{"compound": "MgMnO3", "space_group": "No. 63", "method": "SevenNet-0 (machine-learned potential)", "remark": "not the ground state", "lowest optical phonon at the zone centre (negative if imaginary) [cm⁻¹]": -75.32}
{"compound": "gallium(III) sulfide (Ga2S3)", "space_group": "No. 109", "system": "-2% uniaxial strain parallel to [001]", "method": "HSE", "mean transverse strain [%]": 0.230}